harmonic transition-state theory on RPBE//rev-vdW-DF2 predicts that the reaction Nb(Cp)* → Nb(cyclo[CCHCHCHCH])* + H* on Si-terminated NbSi2(10-12) precovered with 15.6 Si per nm² (1.53 nm² cell) (remark: the surface itself rearranges; the layer rearranges into a lower form than its reference; an adsorbed state may be short-lived; the layer has a lower arrangement that the search missed; the saddle has no imaginary mode on a rigid slab; counts from the reactant's rearranged layer; the layer is metastable; the barrier may be too low, as DFT didn't follow the whole path; the saddle is mainly another motion than the bond's breaking; may be too fast, as any rise to the separated fragments isn't counted) has a log10 k_fwd (s⁻¹) at 200 °C of -4.2, a log10 k_fwd (s⁻¹) at 300 °C of -1.4 and a log10 k_fwd (s⁻¹) at 400 °C of 0.7.

r²SCAN+rVV10 predicts that the 8-formula-unit perovskite BaZrO₃ cell containing 2 Y in place of Zr and 1 vacant O site (lowest-energy configuration found, zero stress, space group Pmm2) (remark: not checked against measurements) has an average bond length at the Ba sites of 2.937 Å, a shortest nearest-neighbour bond length at Ba sites of 2.755 Å, a Ba effective coordination number of 10.6, a maximum Ba displacement from the ideal position of 0.13 Å, an average bond length at the Zr sites of 2.106 Å and a shortest nearest-neighbour bond length at Zr sites of 2.076 Å.

rev-vdW-DF2 predicts that bond scission in SiBrCl₃* yielding SiCl₃* + Br* on Si-terminated HfSi(210) (axes chosen so that b < c < a) (remark: this method missed its lab check; the path may rise further; only an estimate, as no saddle converged) has an ETS − EIS, with the adsorbed reactant as initial state of 0.15 eV and a transition-state energy referenced to the vapor-phase reactant of -0.60 eV.

rev-vdW-DF2 gives an ordered monolayer of the alkene C6H12 (Si-H* + R-CH=CH2 → Si-CH2CH2R*, R = butyl) on H-terminated Si(110) (one H per surface Si atom) (areal density 3.19 nm⁻², 2-molecule supercell) (remark: this kind of calculation missed its lab check) an adlayer thickness from the outermost atom of the uncoated surface to that of the adsorbates, disregarding hydrogen of 5.6 Å.

r²SCAN+rVV10 predicts that an antiparallel bilayer of boron phosphide midway between Ab Ba and Ab Cb stacking (sites lettered from the bottom, anions in capitals) (remark: not checked against measurements) has an energy relative to Ab Ba stacking of -16.19 meV per unit cell and a vertical distance between the nearest atomic planes of adjacent layers of 3.877 Å.

transition-state theory on HSE06//r²SCAN+rVV10 with r²SCAN+rVV10's prefactor gives a single Pt adatom on 1L-WS₂ (remark: the same calculation in r2SCAN+rVV10 missed its lab check on barriers) a rate constant k_hop(25 °C) per path, easiest direction of 87000 s⁻¹, a rate constant k_hop(100 °C) per path, easiest direction of 3.3e+06 s⁻¹, a rate constant k_hop(250 °C) per path, easiest direction of 2e+08 s⁻¹ and a rate constant k_hop(400 °C) per path, easiest direction of 2e+09 s⁻¹.

RPBE on rescaled r²SCAN geometries predicts that a freestanding 3.11-nm-thick (111)-oriented thin film of iridium (Ir) (Fm3̄m) (slab of 14 atomic layers, ordered N adlayer (7.8 atoms/nm²) on the top surface) (remark: not checked against measurements) has an E_ads per N atom (vs. ½ N₂, negative = exothermic, ZPE excluded) of 0.53 eV.

LAK on r²SCAN geometries predicts that an O atom (bonded to 2 In and 2 Ga; 3.35 Å from the defect) at an O vacancy holding one H (charge -1; as H on metal; the missing O was bonded to 1 In and 2 Ga; nearest metals Ga at 1.7 Å, In at 1.8 Å, Ga at 2.2 Å, Ga at 3.2 Å and Ga at 3.3 Å) in a-In-Ga-O (cation ratio In:Ga = 1:5) (remark: such values missed their lab check; a learned potential made the glass; metals trap two of the electrons, and in HSE06 such forms are almost never as stable as charge +1) has an oxygen-17 quadrupolar coupling C_Q of -1.52 MHz.

r²SCAN+rVV10 predicts that an N atom (in C6H19HfN3; bonded to 2 C and Hf) of reacted Hf(NMe2)4 (split into C6H19HfN3 (with H from the slab, on Hf and O) and C2H7N (with H from the slab, with no bond to the surface)) on hydroxylated monoclinic HfO2(-111), with 2.3 terminal OH, 2.3 bridging OH and 2.3 H2O per nm² (coverage 0.76 per nm²) (remark: other products may be lower) has an internuclear distance of the nitrogen-carbon bond of 1.45 Å, an internuclear distance of the nitrogen-hafnium bond of 2.06 Å and a z coordinate relative to the highest non-hydrogen atom of the slab without adsorbate of 1.6 Å.

transition-state theory on HSE06-D3(BJ)//r²SCAN+rVV10 predicts that the reaction N-SiH2Cl* + N → N-SiHCl* + NH (hydrogen abstraction by a radical; following N-H* + SiH2Cl2 → N-SiH2Cl* + HCl; the grafted Si is bonded to one NH of the surface) on (0001)-oriented beta-Si₃N₄ with surface concentrations of 6.0 NH₂/nm2 and 6.0 NH/nm2 (periodic cell with a 1.50 nm² cross section) (remark: not checked against measurements) has a lg(r/s⁻¹) per vacant site for reaction from the gas phase at 100 °C and 1 Torr of 0.4, a lg(r/s⁻¹) per vacant site for reaction from the gas phase at 200 °C and 1 Torr of 1.3, a lg(r/s⁻¹) per vacant site for reaction from the gas phase at 300 °C and 1 Torr of 2.0 and a lg(r/s⁻¹) per vacant site for reaction from the gas phase at 400 °C and 1 Torr of 2.4.

HSE06 on r²SCAN geometries gives an O atom (bonded to 2 In and 2 Ga; 2.33 Å from the defect) at interstitial H (charge +1; as a hydroxyl; nearest metals Ga at 2.5 Å, In at 2.7 Å, In at 2.7 Å, Ga at 2.8 Å and In at 3.1 Å) in amorphous In-Ga oxide (In:Ga = 1:1) (remark: such values missed their lab check; a learned potential made the glass) an oxygen-17 quadrupolar coupling C_Q of 2.76 MHz.

r²SCAN predicts that interstitial hydrogen in amorphous indium gallium zinc oxide (In:Ga:Zn = 4:2:3) (sample #3 (168 atoms), Fermi level at the CBM, relative to ½H₂) (remark: a learned potential made the glass; the activation energy is too high, to judge by measurements; corrected for the glass's own relaxation) has an E_f + Em (lowest formation energy, long-range migration barrier), q = +1 of -0.15 eV.

r²SCAN+rVV10 on rev-vdW-DF2 geometries predicts that an ordered monolayer of the phosphonic acid C4H11O3P (R-PO(OH)2 → RPO3* + H2, R = butyl) on (111) face of bare rhodium (areal density 4.02 nm⁻², 1-molecule supercell) (remark: this kind of calculation missed its lab check; such changes were mostly too negative) has a work function shift ΔΦ on coating of -0.86 eV.

r²SCAN on HSE06 geometries gives a nitrogen-for-oxygen substitution next to a hafnium-for-aluminum substitution in alpha-alumina (R3̄c) (charge -1, spin 1/2, about C1 symmetry, nucleus: O with 4 Al at 1.85 to 1.98 Å, 3.36 Å from the atom with the most spin) a ¹⁷O quadrupole coupling constant of 2.20 MHz and a Voronoi spin population of the atom of 0.025 electrons.

r²SCAN gives a silicon-for-boron substitution next to an oxygen-for-nitrogen substitution in h-boron nitride (P6₃/mmc) (experimental lattice constants, q = 0) (remark: such values missed their lab check) an initial-state contribution to the N 1s XPS binding-energy shift from the pristine crystal, averaged over 2 atoms 2.1 Å from the defect centre of -0.68 eV, an initial-state contribution to the N 1s XPS binding-energy shift from the pristine crystal, averaged over 2 atoms 2.6 Å from the defect centre of 0.45 eV and an initial-state contribution to the N 1s XPS binding-energy shift from the pristine crystal, averaged over 2 atoms 3.1 Å from the defect centre of 0.42 eV.

HISS gives a vacancy of Ge in α-quartz GeO2 (P3121) (net spin 0 μB at charge 0 and 1 μB at charge -1, in a metastable form at charge -1) (remark: one charge is never the lowest (negative U)) a ΔQ (0/-1) of 6.69 amu^½ Å and a maximum atomic displacement between charge states 0 and -1 of 0.39 Å.

HSE06-D3(BJ) on r²SCAN+rVV10 geometries predicts that bilayer CdI₂ (antiparallel, midway between AbC AcB and AbC BaC) (stacking written from the bottom layer up, anion sites capitalized) (remark: not checked against measurements; sensitive to the layer spacing, which this method didn't relax) has a relative stacking energy (AbC AcB set to zero) of 23.37 meV per unit cell.

r²SCAN-D4/SMD//B3LYP-D4 with 12 explicit outer waters predicts that the dissociation of [Ce(H₃SiO₄)₂(H₂O)₆]⁺ into [Ce(H₃SiO₄)₂(OH)(H₂O)₄], H₂O and H⁺ in water (ligand, in any protonation state: silicate) (remark: the same calculation in ωB97M-V/SMD missed its lab check; the method's mean absolute error on like measurements is 2.6 log units; Ce's f orbital was held fixed, which can move it by several kJ/mol) has a pK_a at 25 °C of 8.4.

r²SCAN+rVV10 gives isolated W_ad on Ta(110) (biaxial tension, ε = 1.5%) a nearest-neighbour distance to Ta at the saddle point for the most facile hop of 2.43 Å, an adatom height at the transition state of the easiest hop, relative to the clean surface's outermost atom of 1.80 Å, a Bader charge at the transition state of the lowest-barrier hop of -0.59 e and a magnitude of the adatom's Hirshfeld magnetic moment (spin only) at the easiest hop's transition state of 0.53 μB.

PW6B95-D3(BJ)//ωB97X-D3(BJ) predicts that the pre-reaction complex of the gas-phase protolysis Al(CH₃)₂Cl + (CH₃)₃CNH₂ → Al((CH₃)₃CNH)(CH₃)₂ + HCl (singlet spin state) (remark: not checked against measurements) has a ΔH_298 with respect to the isolated reactants of -127.3 kJ/mol.

HSE06 on r²SCAN geometries gives a Ga atom (bonded to 5 O; 3.56 Å from the defect) at an O vacancy holding one H (charge -1; as H on metal; the missing O was bonded to 2 Ga and 1 Zn; nearest metals Ga at 1.4 Å, Zn at 1.8 Å, Ga at 2.2 Å, Ga at 3.1 Å and Ga at 3.2 Å) in a-Ga-Zn-O (cation ratio Ga:Zn = 2:1) (remark: such values missed their lab check; a learned potential made the glass; metals trap two of the electrons) a ⁷¹Ga quadrupolar coupling constant C_Q of 15.0 MHz.

r²SCAN on r²SCAN+rVV10 geometries predicts that the reaction Se-Se + HCl → Se-Cl + H-Se of one molecule with one Se-Se bond in glassy GeSe₂ (at one 2.44 Å bond picked as typical, with the attacked Se bonded to 1 Ge and 1 Se, and the leaving Se to 1 Ge and 1 Se at an angle of 93° to the bond) (remark: not checked against measurements; a learned potential made the glass) has a ΔE(free molecule + empty glass → pre-reaction complex) of -0.23 eV.

G0W0@ωB97X-D3(BJ)//ωB97X-D3(BJ) predicts that gaseous BBr (name: boron monobromide) (remark: not checked against measurements) has an IE of occupied level 4, numbered from the top with degenerate levels merged of 25.6 eV.

r²SCAN+rVV10 predicts that Cl₂ on the hydroxylated (111) surface of cubic bixbyite In₂O₃, 3.4 bridging OH nm⁻² (adsorbed as the whole molecule, 0.56 per square nanometre) (remark: not checked against measurements; partly dissociated, with a bond stretched by over 18%; a bond of the surface opens) has an energy of adsorption, negative when adsorption is favorable of -0.97 eV.

LAK on r²SCAN geometries gives an O atom (neighbours Zn at 1.92 Å (which has 3 O), Ga at 2.00 Å (4 O), Zn at 2.10 Å (5 O), In at 2.11 Å (4 O); 2.46 Å from the defect) at an O vacancy holding one H (charge +1; as H on metal; the missing O was bonded to 1 In, 1 Ga and 1 Zn; nearest metals Ga at 1.8 Å, Zn at 2.3 Å, In at 2.6 Å, Ga at 3.2 Å and Zn at 3.3 Å) in amorphous 1:2:1 indium-gallium-zinc oxide (remark: such values missed their lab check; a learned potential made the glass) an oxygen-17 quadrupolar coupling C_Q of 2.01 MHz and a quadrupolar asymmetry parameter ηQ of 0.66.

r²SCAN + T-matrix and Boltzmann transport predicts that a vanadium-for-carbon substitution in 3C-silicon carbide (1 × 10²⁰ defects per cm³ in the +1 charge state, 2 unpaired spins each, vanadium displaced to an interstitial-like position next to its vacated site, excluding scattering by free carriers) (remark: this method missed its lab check on dopants that give free carriers; leaves out scattering by the defect's spin or reorientation) has a mode-averaged phonon scattering rate at 2 THz due solely to defect-induced mass disorder of 0.14 ns⁻¹, a mode-averaged phonon scattering rate at 3 THz due solely to defect-induced mass disorder of 0.82 ns⁻¹, a mode-averaged phonon scattering rate at 4 THz due solely to defect-induced mass disorder of 3.4 ns⁻¹, a mode-averaged phonon scattering rate at 6 THz due solely to defect-induced mass disorder of 40 ns⁻¹, a mode-averaged phonon scattering rate at 8 THz due solely to defect-induced mass disorder of 110 ns⁻¹ and a mode-averaged phonon scattering rate at 12 THz due solely to defect-induced mass disorder of 41 ns⁻¹.

RPBE//rev-vdW-DF2 predicts that NO adsorbed on Ru(0001) precovered with 1.9 (Cp) per nm² (1.59 nm² cell) (remark: the same calculation in rev-vdW-DF2 missed its lab check on clean surfaces; the clean surface's cell may differ in width) has a ΔE_ads relative to the clean surface (positive = weaker adsorption) of -0.03 eV.

HSE06 gives a tantalum-for-hafnium substitution next to a fluorine-for-oxygen substitution in HZO (HfZrO₄) (Pc) (polar orthorhombic phase, Hf and Zr in alternate (001) planes, charge -1, spin 1/2, on the O site with 2 Hf and 2 Zr at a mean 2.19 Å, about C1 symmetry, nucleus: O with 1 Hf at 2.09 Å, 1 Ta at 2.09 Å and 1 Zr at 2.13 Å, 2.09 Å from the atom with the most spin) (remark: this charge is never the stable one) a ¹⁷O principal hyperfine coupling constant (smallest in magnitude) of -3.11 MHz, a ¹⁷O HFC principal value Aii (second largest in magnitude) of -3.54 MHz, a ¹⁷O principal hyperfine coupling constant (largest in magnitude) of -21.1 MHz and a core-polarization contribution to the ¹⁷O isotropic hyperfine coupling constant of 3.00 MHz.

rev-vdW-DF2 predicts that an ordered monolayer of the thiol C11H24OS (R-SH → RS* + ½ H2, R = 11-hydroxyundecyl) on bare Ag(111) (3.97 molecules per nm², 2 per cell) (remark: this kind of calculation missed its lab check; without the metal adatoms that real thiolates bind; such tilts were far too large) has an average chain tilt angle with respect to the surface normal of 48 °.

r²SCAN+rVV10//rev-vdW-DF2 gives the reaction Ru(Me-amd)(CO)2* → Ru(CO)2* + Me-amd* on Al/Ru-terminated RuAl(110) (Me-amd: N,N'-dimethylacetamidinate) (remark: this method puts whole depositions too far uphill; the slab's lower magnetic state isn't used) a reaction energy with each species adsorbed separately of -0.05 eV.

r²SCAN predicts that diamond (Fd-3m) with 1.56% of the C atoms replaced by Ge (2.8×10²¹ cm⁻³) (periodic neutral impurities, r2SCAN lattice of the undoped host, spin-orbit coupling neglected) (remark: not checked against measurements) has a number of mobile carriers per dopant in the bands of the host of 0.00.

r²SCAN+rVV10 gives the band of the symmetric Hf-N stretch of NH2 bonded to Hf (one mode per cell) at the reacting site before the step N-H* + N-Hf(NH2)3* → (N)2Hf(NH2)2* + NH3 (earlier: HfCl4 binds at N-H and loses Cl as HCl, then NH3 replaces the grafted group's Cl with NH2, releasing HCl (three times)) on NH₂/H-terminated AlN(101̄0) (one NH₂ on each surface Al, one H on each surface N) (lateral cell size 0.9 nm²) a wave number (harmonic) of 594 1/cm and a harmonic band position after H → D exchange of 555 1/cm.